Within ωB97X-D3(BJ), gaseous Ru(Me-amd)2⁺ (doublet, cation of: bis(N,N'-dimethylacetamidinato)ruthenium) (remark: a ground state's spin is unsure) is found to have a distance from the Ru centre to the nearest ligand N atom of 1.892 Å, a longest Ru–N distance from the central atom to a ligand of 2.094 Å, a minimum N-Ru-N angle of 65 ° and a widest angle at ruthenium between two Ru–N bonds of 170 °.
Within ωB97X-D3(BJ), gaseous Ru(tBu-dad)⁺ (doublet, cation of: (1,4-di-tert-butyl-1,4-diazabutadiene)ruthenium) is found to have a distance from the Ru centre to the nearest ligand N atom of 1.927 Å, a longest Ru–N distance from the central atom to a ligand of 1.938 Å and a bond angle ∠(N–Ru–N) of 80 °.